Crystal, System, Method, Remark, Hopping distance for the barrier crossing [Å], Greatest start-to-end displacement of an atom of the glass matrix in the activated hop [Å], Single-jump Ea from the less stable side (coarser settings) [eV], "Diffusion barrier of that individual hop from its more stable site, with coarser settings [eV]"
amorphous-phase SiO2, "one NH3 molecule, one amorphous cell, at its Si9O9 ring bottleneck, nearest atom 2.17 Å from the center in the gas-free matrix, minimum penetrant–matrix distance H–O 2.05 Å", r2SCAN+rVV10, a learned potential made the glass, 4.5, 0.3, 0.26, 0.66
P2O5-SiO2 glass with an atomic ratio Si:P of 8:1 (model composition Si32P4O74), "one Cl2 molecule, one amorphous cell, at its Si9O9 ring bottleneck, nearest atom 1.74 Å from the center in the gas-free matrix, minimum penetrant–matrix distance Cl–O 2.64 Å", r2SCAN+rVV10, the glass is a bond-switching model, 2.0, 0.6, 0.05, 0.41